Simulation summary

When Sc3Hf3Os4Ir2 in P-3m1 is calculated with PBEsol, the electrical resistivity of a square nanowire 8 nm wide at 300 K (with SOC) is 26.7 μΩ·cm.